[LDA on r2SCAN+rVV10 geometries] a free-standing (010) film of 6 cation layers cut from polar orthorhombic (Pca21) ZrO2, polar axis c, 2×1 cell, bare, doped with 2 Gd for Zr and 1 O vacancy per 54 Å² cell, dopants in the outermost cation layer (remark: the same calculation in r2SCAN+rVV10 missed its lab check; the doped film is only metastable with the dopants in the middle; includes a rearrangement of a face with the dopants in the middle): energy change on dopant segregation from the film center (negative if energetically preferred) = 0.064 eV per Gd
[PBEsol on rescaled r2SCAN geometries] additional H atom in a-Ru72B28, in equilibrium with ideal H2(g), most favorable site 50% filled, mean across cells (remark: the same calculation in r2SCAN missed its lab check on diffusion barriers; a learned potential made the glass): common logarithm of the gas pressure p (bar) at 25 °C = -1.0, common logarithm of the gas pressure p (bar) at 100 °C = 0.5, common logarithm of the gas pressure p (bar) at 400 °C = 3.2
[optB86b-vdW] two-layer ZrSSe on PtSe2 heterostructure in the AbC AcB stacking, with Se-Zr-S sequence from the bottom in the top layer, stacking listed bottom to top, anions in uppercase, layers strained to a common in-plane lattice constant (remark: not checked against measurements): electrostatic potential jump from the vacuum below to the vacuum above = 148.2 mV, interlayer shear phonon frequency with the layers treated as rigid = 14.1 cm-1, rigid-layer breathing mode frequency = 29.3 cm-1
[r²SCAN] non-crystalline In-Zn oxide of metal composition In:Zn = 1:2, O atom (bonded to 1 In and 4 Zn; 3.49 Å from the defect) at interstitial H (charge +1; as a hydroxyl; nearest metals Zn at 2.3 Å, Zn at 2.4 Å, Zn at 2.6 Å, Zn at 2.6 Å and Zn at 2.6 Å) (remark: such values missed their lab check; a learned potential made the glass): ¹⁷O quadrupole coupling constant (C_Q) = -1.48 MHz, quadrupolar asymmetry = 0.77
[HSE06] wurtzite AlN (P63mc), Y on Al's site next to Zn on Al's site, charge 0, spin 1/2, about Cs symmetry, nucleus: Y with 5 N at 2.14 to 2.82 Å, part of the defect, 2.17 Å from the atom with the most spin: ∫(ρ↑ − ρ↓) dV over the atom's Voronoi cell = 0.031 electrons, s-orbital spin population in the atom's PAW sphere = 0.001 electrons, p-orbital spin population in the atom's PAW sphere = 0.042 electrons, N_d↑ − N_d↓ in the atom's PAW sphere = 0.036 electrons, N_f↑ − N_f↓ in the atom's PAW sphere = 0.007 electrons
[RPBE//rev-vdW-DF2] CH2NCH adsorbed on η2-CuAl(001) terminated by Al and Cu (axes b < c < a) (remark: the same calculation in rev-vdW-DF2 missed its lab check): formation energy relative to CH4(g), NH3(g) and H2(g) = 3.15 eV
[PBEsol ΔSCF on r2SCAN+rVV10 geometries] adsorbate-free Al (111) facet, Co atom (in C6H5CoO; bonded to 6 C, and to 3 Al of the surface) of the adsorbed product of the step CoCp(CO)2 → Co(C5H5)(CO)* + CO*, areal coverage of 0.91 per square nanometer (remark: its lab check passed, but had no case like this; its calibration, in a metal, may not carry over; the product may have lower forms; less sure for a transition metal in a compound): Co 2p3/2 core-level binding energy relative to E_F (calibrated against one experimental peak) = 779.18 eV
[binary-encounter-Bethe (BEB) theory on G0W0 levels//ωB97X-D3(BJ)] gaseous GaCl3(CO), name: carbonyltrichlorogallium (remark: not checked against measurements): electron-impact total ionization cross section (TICS) at 100 eV = 14.7 Å², electron-impact total ionization cross section (TICS) at 200 eV = 11.9 Å², electron-impact total ionization cross section (TICS) at 500 eV = 7.27 Å², electron-impact total ionization cross section (TICS) at 1000 eV = 4.51 Å²
[RPBE] Ru (#194), periodically ordered alloy containing 1 Zr_Ru per 16 Ru lattice sites, P-6m2 Ru15Zr cell, zero net charge, [0001] tensile loading, transverse and shear stresses relaxed (remark: not checked against measurements; earlier instabilities weren't tested; the pure host has one before its peak): ideal tensile strength σ_ideal at the first Cauchy stress maximum = 29.6 GPa, engineering strain corresponding to the ideal tensile strength = 12.5 %, ideal tensile strength change (σ_alloy − σ_host)/σ_host = -25.8 %
[PBEsol ΔSCF on r2SCAN+rVV10 geometries] pristine p(2×2)-reconstructed Ge(100) with buckled dimers, S atom (bonded to 2 H, and to Ge of the surface) of intact adsorbed H2S, areal coverage of 0.78 per square nanometer (remark: its lab check passed, but had no case like this; less sure, as electrons probably drifted into a level that the hole pulls down): binding energy E_b of the sulfur 2p3/2 level with respect to the vacuum level of the surface without adsorbates (calibrated to one measured line) = 169.05 eV
[r2SCAN+rVV10 with HSE06 band edges] orthorhombic Sb2S3, substitutional indium impurity at the antimony site, Wyckoff 4c, CN = 5 (S), d_avg = 2.70 Å (remark: a further charge may be stable): most positive stable charge = 0.00 e, minimum stable charge state = -2 e
[DD-PBE0 on HSE06 geometries] α-quartz SiO2, copper-hafnium pair (Cu_i–Hf_Si), charge 0, spin 1/2, about C1 symmetry, nucleus: Cu with 2 O at 2.14 to 2.17 Å and 1 Hf at 2.61 Å, part of the defect and with the most spin (remark: this charge is never the stable one): ∫(ρ↑ − ρ↓) dV over the atom's Voronoi cell = 0.446 electrons